- Cu (space group Fm-3m, #225), osmium at a substitutional site: DFT-r2SCAN defect relaxation volume (216-site supercell) 3.8 Å³, separation between the defect atom and its nearest Cu neighbour 2.56 angstrom, QTAIM charge of the Os defect atom -0.42 e
- ordered Hf₀.₅Zr₀.₅O₂ (space group Pc, #7), fluorine on the oxygen site neighboring nitrogen on the oxygen site, an ordered alloy, in its lowest form at each charge: DFT-r2SCAN (remark: not checked against measurements) defect relaxation volume for q = 0 2.2 Å³, strain derivative of the formation energy in charge state 0 under tensile biaxial strain in the (001) plane -24 meV/%, dE_f/dε (uniaxial stress ∥ [100], tensile ε > 0, q = 0) 2 meV/%
- hcp Ru (space group P63/mmc), Mo on Ru's site: DFT-PBEsol (remark: this method missed its lab check) defect relaxation volume 1.8 Å³, strain derivative of the formation energy under tensile biaxial strain in the (001) plane -51 meV/%, slope of defect formation energy vs. axial tensile strain, uniaxial stress in the [100] direction -19 meV/%
- β-Ga₂O₃, gold in an interstitial position, in the lowest form on its migration path: DFT-HSE06 (remark: not checked against measurements) relaxation volume ΔV_rel of the +1 charge state, Fermi energy at the valence band edge 18.9 Å³, relaxation volume in charge state +1 with the Fermi level at the conduction band minimum 26.3 Å³
- GaAs, tin in an interstitial position, in the lowest form on its migration path: DFT-r2SCAN (remark: a rival form or path lies close; this method missed its lab check) relaxation volume ΔV_rel of the +2 charge state, Fermi energy at the valence band edge 34.5 Å³, relaxation volume in charge state +2 with the Fermi level at the conduction band minimum 70.0 Å³
- hexagonal La₂O₃, gallium in an interstitial position, in the lowest form on its migration path: DD-r2SCAN (remark: a rival form or path lies close; not checked against measurements) relaxation volume ΔV_rel of the +1 charge state, Fermi energy at the valence band edge 17.8 Å³, relaxation volume in charge state +1 with the Fermi level at the conduction band minimum 18.3 Å³
- Al, beryllium at a substitutional site: RPBE (remark: the same calculation in PBEsol missed its lab check) defect relaxation volume -7.8 Å³, strain derivative of the formation energy under tensile biaxial strain in the (111) plane 40 meV/%, slope of defect formation energy vs. axial tensile strain, uniaxial stress in the [100] direction 11 meV/%
- monoclinic ZrO₂, palladium on the zirconium site, in its lowest form at each charge: DFT-HSE06 (remark: not checked against measurements) relaxation volume ΔV_rel of the -2 charge state, Fermi energy at the valence band edge 4.2 Å³, relaxation volume in charge state -2 with the Fermi level at the conduction band minimum 5.3 Å³, linear strain dependence of the formation energy under in-plane biaxial tension on (001), defect charge -2, Fermi level pinned at the valence band edge -217 meV/%, ∂E_form/∂ε for [100] uniaxial loading with free lateral relaxation, tensile strain positive, charge -2, Fermi energy at the VBM -68 meV/%
- alpha-quartz SiO₂ (space group P3₂21, #154), hydrogen in an interstitial position neighboring the oxygen self-interstitial, in its lowest form at each charge: DFT-HSE06 (remark: not checked against measurements) relaxation volume ΔV_rel of the -1 charge state, Fermi energy at the valence band edge 20.8 Å³, relaxation volume in charge state -1 with the Fermi level at the conduction band minimum 4.0 Å³, linear strain dependence of the formation energy under in-plane biaxial tension on (001), defect charge -1, Fermi level pinned at the valence band edge -68 meV/%, lowest slope of formation energy vs. tensile strain among defect orientations, uniaxial stress along [100], charge -1, Fermi level at the valence band maximum -48 meV/%, maximum strain derivative of the defect formation energy over orientations, uniaxial tension along [100], charge state -1, Fermi level at the VBM -4 meV/%
- MgO, fluorine on the oxygen site neighboring hydrogen in an interstitial position, in its lowest form at each charge: DFT-HSE06 (remark: not checked against measurements) defect relaxation volume for q = 0 11.2 Å³, strain derivative of the formation energy in charge state 0 under tensile biaxial strain in the (001) plane -159 meV/%, strain derivative of the defect formation energy for uniaxial stress along [110] (tensile strain positive), charge state 0, minimum over defect orientations -111 meV/%, maximum ∂E_form/∂ε over orientations, uniaxial tension along [110] with lateral relaxation, charge state 0 -41 meV/%
- diamond (C), silver at a substitutional site, in its lowest form at each charge: DFT-HSE06 defect relaxation volume for q = 0 13.7 Å³, strain derivative of the formation energy in charge state 0 under tensile biaxial strain in the (001) plane -706 meV/%, dE_f/dε (uniaxial stress ∥ [110], tensile ε > 0, q = 0) -349 meV/%
- rhombohedral AlLaO₃ (space group R-3c, #167), oxygen divacancy, in its lowest form at each charge: DD-r2SCAN (remark: rough, as the host's stress is far from linear; not checked against measurements) relaxation volume ΔV_rel of the +1 charge state, Fermi energy at the valence band edge -1.1 Å³, relaxation volume in charge state +1 with the Fermi level at the conduction band minimum -2.5 Å³
- Si, gallium at a substitutional site neighboring gallium at a substitutional site, in its lowest form at each charge: DFT-r2SCAN defect relaxation volume for q = 0 8.0 Å³, strain derivative of the formation energy in charge state 0 under tensile biaxial strain in the (001) plane -61 meV/%, strain derivative of the defect formation energy for uniaxial stress along [110] (tensile strain positive), charge state 0, minimum over defect orientations -71 meV/%, maximum ∂E_form/∂ε over orientations, uniaxial tension along [110] with lateral relaxation, charge state 0 14 meV/%
- BN (space group F-43m, #216), oxygen on the nitrogen site neighboring a boron vacancy, in its lowest form at each charge: DFT-HSE06 (remark: not checked against measurements) relaxation volume ΔV_rel of the -1 charge state, Fermi energy at the valence band edge 1.1 Å³, relaxation volume in charge state -1 with the Fermi level at the conduction band minimum 0.6 Å³, lower bound over defect orientations of the formation energy change per unit tensile biaxial strain in the (001) plane, charge -1, Fermi level at VBM -75 meV/%, (dE_f/dε_∥)_max over orientations, (001) biaxial strain, tension positive, q = -1, EF = E_VBM -28 meV/%, lowest slope of formation energy vs. tensile strain among defect orientations, uniaxial stress along [110], charge -1, Fermi level at the valence band maximum -57 meV/%, maximum strain derivative of the defect formation energy over orientations, uniaxial tension along [110], charge state -1, Fermi level at the VBM 14 meV/%
- zinc-blende Si₀.₅Ge₀.₅ (space group F-43m, #216), boron on the silicon site neighboring a silicon vacancy, an ordered alloy, in its lowest form at each charge: DFT-r2SCAN (remark: not checked against measurements) defect relaxation volume for q = 0 -23.9 Å³, min. slope of formation energy vs. (001) biaxial tensile strain across orientational variants of the defect, charge 0 150 meV/%, largest (most positive or least negative) strain derivative of the formation energy among defect orientations, (001) biaxial tension, q = 0 190 meV/%, strain derivative of the defect formation energy for uniaxial stress along [110] (tensile strain positive), charge state 0, minimum over defect orientations 42 meV/%, maximum ∂E_form/∂ε over orientations, uniaxial tension along [110] with lateral relaxation, charge state 0 141 meV/%
- Rh₂Si (space group Pnma, #62), chlorine on the rhodium site, the 4c Rh site whose nearest neighbor is Si at 2.39 Å: DFT-r2SCAN (remark: another form has nearly the same energy) defect relaxation volume (192-site supercell) 7.8 Å³, separation between the defect atom and its nearest Si neighbour 2.39 angstrom, off-center displacement of the Cl defect atom 0.61 angstrom, QTAIM charge of the Cl defect atom -0.57 e
- CoSi₂ (space group Fm-3m, #225), off-center H_Co: DFT-r2SCAN defect relaxation volume (192-site supercell) -1.2 Å³, separation between the defect atom and its nearest Si neighbour 1.71 angstrom, off-center displacement of the H defect atom 0.90 angstrom, QTAIM charge of the H defect atom -0.73 e
- L12 ScAl₃, manganese on the aluminum site: DFT-r2SCAN (remark: not checked against measurements) defect relaxation volume 1.0 Å³, solute local moment 3.7 μB, total magnetization change on defect formation 3.7 μB, min. slope of formation energy vs. (001) in-plane biaxial tensile strain across orientational variants of the defect -11 meV/%, biaxial strain coefficient of the defect formation energy ((001) plane, tensile positive), highest value over all orientations -8 meV/%, strain sensitivity of the defect formation energy under [100] uniaxial tensile stress, signed minimum over orientations -5 meV/%
- 4H-SiC (space group P63mc), Au on Si's site, in its lowest form at each charge: DFT-r2SCAN (remark: not checked against measurements) relaxation volume ΔV_rel of the +1 charge state, Fermi energy at the valence band edge 8.4 Å³, relaxation volume in charge state +1 with the Fermi level at the conduction band minimum 8.7 Å³, linear strain dependence of the formation energy under in-plane biaxial tension on (001), defect charge +1, Fermi level pinned at the valence band edge -215 meV/%, lowest slope of formation energy vs. tensile strain among defect orientations, uniaxial stress along [100], charge +1, Fermi level at the valence band maximum -131 meV/%, maximum strain derivative of the defect formation energy over orientations, uniaxial tension along [100], charge state +1, Fermi level at the VBM -63 meV/%
- β-Si₃N₄ (space group P6₃/m, #176), nitrogen–silicon divacancy, in its lowest form at each charge: DFT-HSE06 (remark: not checked against measurements) relaxation volume ΔV_rel of the -3 charge state, Fermi energy at the valence band edge -1.3 Å³, relaxation volume in charge state -3 with the Fermi level at the conduction band minimum -7.9 Å³, linear strain dependence of the formation energy under in-plane biaxial tension on (001), defect charge -3, Fermi level pinned at the valence band edge 146 meV/%, lowest slope of formation energy vs. tensile strain among defect orientations, uniaxial stress along [100], charge -3, Fermi level at the valence band maximum -46 meV/%, maximum strain derivative of the defect formation energy over orientations, uniaxial tension along [100], charge state -3, Fermi level at the VBM 98 meV/%
- hcp Co (space group P63/mmc), Si on Co's site: DFT-PBEsol (remark: the same calculation in RPBE missed its lab check) defect relaxation volume -0.6 Å³, strain derivative of the formation energy under tensile biaxial strain in the (001) plane 17 meV/%, slope of defect formation energy vs. axial tensile strain, uniaxial stress in the [100] direction 5 meV/%
- zinc-blende ZnS, zinc divacancy, in its lowest form at each charge: DFT-r2SCAN (remark: not checked against measurements) relaxation volume ΔV_rel of the -2 charge state, Fermi energy at the valence band edge -10.7 Å³, relaxation volume in charge state -2 with the Fermi level at the conduction band minimum -29.5 Å³, lower bound over defect orientations of the formation energy change per unit tensile biaxial strain in the (001) plane, charge -2, Fermi level at VBM 10 meV/%, (dE_f/dε_∥)_max over orientations, (001) biaxial strain, tension positive, q = -2, EF = E_VBM 107 meV/%, lowest slope of formation energy vs. tensile strain among defect orientations, uniaxial stress along [110], charge -2, Fermi level at the valence band maximum 2 meV/%, maximum strain derivative of the defect formation energy over orientations, uniaxial tension along [110], charge state -2, Fermi level at the VBM 87 meV/%
- corundum (Al₂O₃), sulfur in an interstitial position, in the lowest form on its migration path: DFT-PBEsol (remark: a rival form or path lies close; not checked against measurements) relaxation volume ΔV_rel of the -2 charge state, Fermi energy at the valence band edge 25.0 Å³, relaxation volume in charge state -2 with the Fermi level at the conduction band minimum 8.6 Å³
- GaP, nitrogen in an interstitial position, in the lowest form on its migration path: DFT-PBEsol (remark: not checked against measurements) defect relaxation volume for q = 0 10.5 Å³